Calculated properties

monoclinic Mo2V7 [#12] by r2SCAN -> V/N 13.8 Å^3/atom